| formula | symmetry | functional | volume per atom [Å3/atom] |
|---|---|---|---|
| Fe5Al8 | No. 166 | DFT-r2SCAN | 12.9 |
| SrTaN2 | No. 166 | DFT-r2SCAN | 13.2 |
| Zn3ScN3 | No. 194 | DFT-r2SCAN | 11.4 |
| BaZnSe2 | I-42d | DFT-r2SCAN | 28.2 |